Computed values

Task: estimate the DFT-LDA result for Sr$_{2}$CoIrIn$_{4}$ (Amm2).
Answer: average DOS within approximately ±0.2 eV of the Fermi level 0.703 states/eV per atom